{"formula": "Y2HfO5", "sg": "C2/c, No. 15", "xc": "DFT (r2SCAN)", "electron occupation of the 4d subshell per yttrium atom": 1.2, "centre of gravity of the occupied Y 4d states with respect to the top of the valence band [eV]": -2.11, "electron occupation of the 5d subshell per hafnium atom": 1.7, "centre of gravity of the occupied Hf 5d states with respect to the top of the valence band [eV]": -2.65, "electron occupation of the 2p subshell per oxygen atom": 4.9, "centre of gravity of the occupied O 2p states with respect to the top of the valence band [eV]": -1.60}
{"formula": "Ba4ZrTi3O12", "sg": "I4mm", "xc": "DFT (r2SCAN)", "electron occupation of the 5p subshell per barium atom": 5.9, "centre of gravity of the occupied Ba 5p states with respect to the top of the valence band [eV]": -10.33, "electron occupation of the 4d subshell per zirconium atom": 1.9, "centre of gravity of the occupied Zr 4d states with respect to the top of the valence band [eV]": -3.16, "electron occupation of the 3d subshell per titanium atom": 2.0, "centre of gravity of the occupied Ti 3d states with respect to the top of the valence band [eV]": -2.94}
{"formula": "Ta5NbW6", "sg": "Immm, No. 71", "xc": "DFT (r2SCAN)", "electron occupation of the 5d subshell per tantalum atom": 4.0, "barycentre of the filled part of the Ta 5d band referenced to the Fermi energy [eV]": -2.13, "electron occupation of the 4d subshell per niobium atom": 4.3, "barycentre of the filled part of the Nb 4d band referenced to the Fermi energy [eV]": -2.13, "electron occupation of the 5d subshell per tungsten atom": 5.0, "barycentre of the filled part of the W 5d band referenced to the Fermi energy [eV]": -2.01}
{"formula": "La6ZnGa5", "sg": "Immm, No. 71", "xc": "DFT (r2SCAN)", "electron occupation of the 5d subshell per lanthanum atom": 2.2, "barycentre of the filled part of the La 5d band referenced to the Fermi energy [eV]": -1.79, "electron occupation of the 4f subshell per lanthanum atom": 0.2, "barycentre of the filled part of the La 4f band referenced to the Fermi energy [eV]": -0.92, "electron occupation of the 3d subshell per zinc atom": 9.9, "barycentre of the filled part of the Zn 3d band referenced to the Fermi energy [eV]": -7.19}
{"formula": "CaLa3Rh2", "sg": "C2/m, No. 12", "xc": "DFT (r2SCAN)", "electron occupation of the 5d subshell per lanthanum atom": 2.1, "barycentre of the filled part of the La 5d band referenced to the Fermi energy [eV]": -1.84, "electron occupation of the 4f subshell per lanthanum atom": 0.2, "barycentre of the filled part of the La 4f band referenced to the Fermi energy [eV]": -2.25, "electron occupation of the 4d subshell per rhodium atom": 8.4, "barycentre of the filled part of the Rh 4d band referenced to the Fermi energy [eV]": -2.64}
{"formula": "KTlF2", "sg": "P2_1/m, No. 11", "xc": "DFT (r2SCAN)", "electron occupation of the 3p subshell per potassium atom": 6.0, "centre of gravity of the occupied K 3p states with respect to the top of the valence band [eV]": -12.16, "electron occupation of the 6s subshell per thallium atom": 1.7, "centre of gravity of the occupied Tl 6s states with respect to the top of the valence band [eV]": -3.02, "electron occupation of the 6p subshell per thallium atom": 0.6, "centre of gravity of the occupied Tl 6p states with respect to the top of the valence band [eV]": -2.93}
{"formula": "Zr6RuIn2", "sg": "P-62m, No. 189", "xc": "DFT (r2SCAN)", "electron occupation of the 4d subshell per zirconium atom": 3.0, "barycentre of the filled part of the Zr 4d band referenced to the Fermi energy [eV]": -1.51, "electron occupation of the 4d subshell per ruthenium atom": 7.3, "barycentre of the filled part of the Ru 4d band referenced to the Fermi energy [eV]": -2.74, "electron occupation of the 5s subshell per indium atom": 1.2, "barycentre of the filled part of the In 5s band referenced to the Fermi energy [eV]": -5.86}
{"formula": "Fe2AlGe", "sg": "Fm-3m, No. 225", "xc": "DFT (r2SCAN)", "electron occupation of the 3d subshell per iron atom": 7.1, "barycentre of the filled part of the Fe 3d band referenced to the Fermi energy [eV]": -1.56, "electron occupation of the 3p subshell per aluminum atom": 2.2, "barycentre of the filled part of the Al 3p band referenced to the Fermi energy [eV]": -4.60, "electron occupation of the 4s subshell per germanium atom": 1.2, "barycentre of the filled part of the Ge 4s band referenced to the Fermi energy [eV]": -10.04}
{"formula": "CsMnP2S7", "sg": "C2, No. 5", "xc": "r²SCAN+rVV10", "electron occupation of the 5p subshell per cesium atom": 6.0, "barycentre of the filled part of the Cs 5p band referenced to the Fermi energy [eV]": -8.12, "electron occupation of the 3d subshell per manganese atom": 5.3, "barycentre of the filled part of the Mn 3d band referenced to the Fermi energy [eV]": -3.40, "electron occupation of the 3p subshell per phosphorus atom": 2.8, "electron occupation of the 3p subshell per sulfur atom": 4.6}
{"formula": "La4NiO8", "sg": "Cmmm, No. 65", "xc": "r²SCAN+U", "electron occupation of the 2p subshell per oxygen atom": 4.8, "centre of gravity of the occupied O 2p states with respect to the top of the valence band [eV]": -2.05}
{"formula": "CuMnSeS", "sg": "R3m, No. 160", "xc": "DFT (r2SCAN)", "electron occupation of the 3p subshell per sulfur atom": 5.0, "barycentre of the filled part of the S 3p band referenced to the Fermi energy [eV]": -3.47}
{"formula": "CePtZn", "sg": "Pnma, No. 62", "xc": "DFT (r2SCAN)", "electron occupation of the 3d subshell per zinc atom": 9.9, "barycentre of the filled part of the Zn 3d band referenced to the Fermi energy [eV]": -7.26}
{"formula": "Mg2Rh5GaB2", "sg": "P4/mbm, No. 127", "xc": "DFT (r2SCAN)", "electron occupation of the 4d subshell per rhodium atom": 8.4, "barycentre of the filled part of the Rh 4d band referenced to the Fermi energy [eV]": -2.87, "electron occupation of the 4s subshell per gallium atom": 1.1, "barycentre of the filled part of the Ga 4s band referenced to the Fermi energy [eV]": -7.34, "electron occupation of the 4p subshell per gallium atom": 2.3, "barycentre of the filled part of the Ga 4p band referenced to the Fermi energy [eV]": -3.70}
{"formula": "Ra(BF4)2", "sg": "C2/m, No. 12", "xc": "DFT (r2SCAN)", "electron occupation of the 2p subshell per boron atom": 0.8, "centre of gravity of the occupied B 2p states with respect to the top of the valence band [eV]": -4.08, "electron occupation of the 2p subshell per fluorine atom": 5.6, "centre of gravity of the occupied F 2p states with respect to the top of the valence band [eV]": -1.88}
{"formula": "CaIrZnGa", "sg": "Amm2, No. 38", "xc": "DFT (r2SCAN)", "electron occupation of the 5d subshell per iridium atom": 8.5, "barycentre of the filled part of the Ir 5d band referenced to the Fermi energy [eV]": -2.50, "electron occupation of the 3d subshell per zinc atom": 10, "barycentre of the filled part of the Zn 3d band referenced to the Fermi energy [eV]": -7.23, "electron occupation of the 4s subshell per gallium atom": 1.4, "barycentre of the filled part of the Ga 4s band referenced to the Fermi energy [eV]": -6.59}
{"formula": "La2FeZnN", "sg": "P4/mmm, No. 123", "xc": "DFT (r2SCAN)", "electron occupation of the 5d subshell per lanthanum atom": 2.3, "barycentre of the filled part of the La 5d band referenced to the Fermi energy [eV]": -2.00, "electron occupation of the 4f subshell per lanthanum atom": 0.2, "barycentre of the filled part of the La 4f band referenced to the Fermi energy [eV]": -1.71, "electron occupation of the 3d subshell per iron atom": 6.5, "barycentre of the filled part of the Fe 3d band referenced to the Fermi energy [eV]": -2.78}